Simulation summary

formula, case, method, remark, result
"Re_5/β-Si3N4(10-10), NH2 density 4.5 nm⁻², NH density 4.5 nm⁻²", "most stable configuration found, no reaction with the surface", DFT-PBEsol, the same calculation in r2SCAN+rVV10 missed its lab check; may include a change of the surface itself; rests on an intact structure that is metastable against reacting with the surface, Eb/n relative to isolated adatoms (positive = attractive) 4.58 eV; energy to remove one atom from the cluster as an isolated adatom 5.77 eV; energy per atom relative to the bulk metal 3.53 eV; mean adsorption energy per atom relative to free atoms (positive = exothermic) 5.26 eV; ΔE of fission into supported clusters of size 3 and 2 6.34 eV
2-atom Mo cluster on H-passivated Si(111) with one H per surface Si atom, "lowest-energy motif found, surface reactions not excluded", HSE06+D3(BJ)//r²SCAN+rVV10, "the same calculation in r2SCAN+rVV10 missed its lab check; it reacts with the surface, and a lower structure may well be missing", Eb/n relative to isolated adatoms (positive = attractive) 0.55 eV
"Zn ad-cluster of 4 atoms on a freestanding MoS2 sheet one layer thick, lacking one in 16 of its top S atoms", "most stable configuration found, no reaction with the surface", HSE06+D3(BJ)//r²SCAN+rVV10, the same calculation in r2SCAN+rVV10 missed its lab check; each separated part has a vacancy of its own, Eb/n relative to isolated adatoms (positive = attractive) -0.48 eV; ΔE of fission into supported clusters of size 2 and 2 -1.01 eV
6-atom aluminum cluster supported on clean CoSi2(111) with Si-Co-Si trilayer termination, "most stable configuration found, no reaction with the surface", r²SCAN+rVV10, "this method missed its lab check; a larger cell may hold a lower, longer shape", Eb/n relative to isolated adatoms (positive = attractive) -0.66 eV; energy to remove one atom from the cluster as an isolated adatom -0.59 eV; energy per atom relative to the bulk metal -0.37 eV; mean adsorption energy per atom relative to free atoms (positive = exothermic) 4.11 eV; ΔE of fission into supported clusters of size 4 and 2 -0.53 eV; ΔE of fission into supported clusters of size 3 and 3 -0.30 eV
Ni_n cluster (n = 6) adsorbed on a 1T-phase PtSe2 monolayer, "most stable configuration found, no reaction with the surface", r²SCAN+rVV10, "this method missed its lab check; a larger cell may hold a lower, longer shape; rests on an intact structure that is metastable against reacting with the surface", Eb/n relative to isolated adatoms (positive = attractive) 0.46 eV; energy to remove one atom from the cluster as an isolated adatom 1.01 eV; energy per atom relative to the bulk metal 1.68 eV; mean adsorption energy per atom relative to free atoms (positive = exothermic) 3.17 eV; ΔE of fission into supported clusters of size 4 and 2 1.42 eV; ΔE of fission into supported clusters of size 3 and 3 1.56 eV
Re_3 cluster on hydroxylated α-Al2O3(0001) with 15.3 bridging OH groups per nm², "most stable configuration found, no reaction with the surface", rev-vdW-DF2, the same calculation in r2SCAN+rVV10 missed its lab check, Eb/n relative to isolated adatoms (positive = attractive) 2.92 eV; energy per atom relative to the bulk metal 4.55 eV; mean adsorption energy per atom relative to free atoms (positive = exothermic) 3.53 eV
a 4-atom Fe cluster on bare TaC(100), "lowest form found, unreacted with the surface", RPBE, the same calculation in r2SCAN+rVV10 missed its lab check, Eb/n relative to isolated adatoms (positive = attractive) 0.78 eV; energy to remove one atom from the cluster as an isolated adatom 1.36 eV; energy per atom relative to the bulk metal 0.88 eV; mean adsorption energy per atom relative to free atoms (positive = exothermic) 3.39 eV; ΔE of fission into supported clusters of size 2 and 2 1.28 eV
cluster of 3 Ti atoms on a MoTe2 monolayer, "most stable configuration found, no reaction with the surface", DFT-PBEsol, the same calculation in r2SCAN+rVV10 missed its lab check; a cluster changed between flat and heaped in this method, Eb/n relative to isolated adatoms (positive = attractive) 1.31 eV; energy to remove one atom from the cluster as an isolated adatom 2.80 eV; energy per atom relative to the bulk metal 2.14 eV; mean adsorption energy per atom relative to free atoms (positive = exothermic) 3.69 eV
a 4-atom Fe cluster on bare GaN(10-10), "lowest form found, unreacted with the surface", rev-vdW-DF2, the same calculation in r2SCAN+rVV10 missed its lab check; the intact adatom is only metastable; rests on an intact structure that is metastable against reacting with the surface; the flat form isn't level, Eb/n relative to isolated adatoms (positive = attractive) 0.89 eV; energy to remove one atom from the cluster as an isolated adatom 1.04 eV
"iron cluster containing 4 atoms, supported on molybdenum(110)", "most stable configuration found, no reaction with the surface", r²SCAN+rVV10, this method missed its lab check, Eb/n relative to isolated adatoms (positive = attractive) 0.29 eV; energy to remove one atom from the cluster as an isolated adatom 0.44 eV; energy per atom relative to the bulk metal 0.37 eV; mean adsorption energy per atom relative to free atoms (positive = exothermic) 4.52 eV; ΔE of fission into supported clusters of size 2 and 2 0.61 eV
"magnesium cluster containing 2 atoms, supported on rhodium(111)", "most stable configuration found, no reaction with the surface", DFT-PBEsol, the same calculation in r2SCAN+rVV10 missed its lab check, Eb/n relative to isolated adatoms (positive = attractive) -0.05 eV; energy to remove one atom from the cluster as an isolated adatom -0.10 eV; energy per atom relative to the bulk metal -0.97 eV; mean adsorption energy per atom relative to free atoms (positive = exothermic) 2.69 eV
cluster of 2 manganese atoms on a bare (10-10)-oriented wurtzite ZnO substrate, "most stable configuration found, no reaction with the surface", rev-vdW-DF2, the same calculation in r2SCAN+rVV10 missed its lab check; the intact adatom is only metastable, Eb/n relative to isolated adatoms (positive = attractive) 0.17 eV; energy to remove one atom from the cluster as an isolated adatom 0.34 eV
2-atom Mo cluster on the bare IrO2(110) surface, "most stable configuration found, no reaction with the surface", r²SCAN+rVV10, this method missed its lab check; may include a change of the surface itself; rests on an intact structure that is metastable against reacting with the surface; the thin slab distorts, Eb/n relative to isolated adatoms (positive = attractive) 0.38 eV; energy to remove one atom from the cluster as an isolated adatom 0.75 eV; energy per atom relative to the bulk metal 0.54 eV; mean adsorption energy per atom relative to free atoms (positive = exothermic) 5.45 eV
cluster of 6 Au atoms on a MoSe2 monolayer, "most stable configuration found, no reaction with the surface", rev-vdW-DF2, the same calculation in r2SCAN+rVV10 missed its lab check, Eb/n relative to isolated adatoms (positive = attractive) 1.31 eV; energy to remove one atom from the cluster as an isolated adatom 2.10 eV; energy per atom relative to the bulk metal 1.11 eV; mean adsorption energy per atom relative to free atoms (positive = exothermic) 2.26 eV; ΔE of fission into supported clusters of size 4 and 2 1.56 eV; ΔE of fission into supported clusters of size 3 and 3 2.37 eV
"adsorbed Re 3-mer on O-modified W(110) (2×1 adlayer, θ = 1/2, threefold-coordinated sites)", "lowest-energy motif found, surface reactions not excluded", RPBE, "the same calculation in r2SCAN+rVV10 missed its lab check; it reacts with the surface, and a lower structure may well be missing", Eb/n relative to isolated adatoms (positive = attractive) 1.79 eV; energy per atom relative to the bulk metal 1.26 eV; mean adsorption energy per atom relative to free atoms (positive = exothermic) 5.79 eV
rhenium cluster (n = 5) on a bare WC(0001) substrate with an tungsten-terminated surface, "most stable configuration found, no reaction with the surface", r²SCAN+rVV10, this method missed its lab check, Eb/n relative to isolated adatoms (positive = attractive) 0.45 eV; energy to remove one atom from the cluster as an isolated adatom 0.67 eV; energy per atom relative to the bulk metal 1.24 eV; mean adsorption energy per atom relative to free atoms (positive = exothermic) 6.72 eV; ΔE of fission into supported clusters of size 3 and 2 1.68 eV